Calculated properties

Task: estimate the r²SCAN result for Li₄GeO₄ [P4̄3m, #215].
Answer: energy of formation -2.01 eV/atom

Task: estimate the r2SCAN+D4 result for C₅H₃NI₂ [Fmm2, #42].
Answer: energy of formation 0.14 eV/atom

Task: estimate the r²SCAN result for FeBeB [Pnma, #62] (non-spin-polarized).
Answer: energy of formation -0.19 eV/atom

Q: What does r2SCAN+U give for Rb2NiFeO4 [I-4]?
A: The energy of formation is -1.48 eV/atom.

Q: What does r²SCAN give for NaIr₂B₂ [Fddd, #70]?
A: The energy of formation is -0.40 eV/atom.

Q: What does r2SCAN+rVV10 give for BaPd3SnP2 [R-3m] (no spin)?
A: The energy of formation is -0.58 eV/atom.

Q: What does PBE give for Rh₂ZrGa [Fm3̄m, #225]?
A: The energy of formation is -0.84 eV/atom.

Q: What does r²SCAN give for Ca₂Zn₁₅Ge₂ [R3̄m, #166]?
A: The energy of formation is -0.17 eV/atom.

Task: estimate the PBE result for Mn₅B₂P [I4/mcm, #140].
Answer: energy of formation -0.46 eV/atom

Q: What does r2SCANh give for Ba₂CaPoO₆ [C2/m, #12]?
A: The energy of formation is -2.38 eV/atom.

Task: estimate the PBE result for CaNH [Pnma].
Answer: energy of formation -0.77 eV/atom

Q: What does PBE give for CaTa₂B₆ [P6/mmm, #191]?
A: The energy of formation is -0.56 eV/atom.